First-principles data

| compound | case | theory | remark | E$_{seg}$ relative to the most stable bulk Ru site (negative = bound) [eV] |
|---|---|---|---|---|
| boundary diffusion of Co in hcp Ru along the (10$\bar{1}$2)[1$\bar{2}$10] symmetric tilt boundary | - | PBEsol | the same calculation in r2SCAN missed its lab check | -0.55 |
| Mg diffusion along the coincidence-site-lattice interface between Ru(0001) and Ti-terminated TiN(111) | coincidence-site match of 16:13 surface cells, θ = 13.9°, TiN strain 0.3%, 0.3% | r2SCAN | this method missed its lab check; an idealized interface | -0.35 |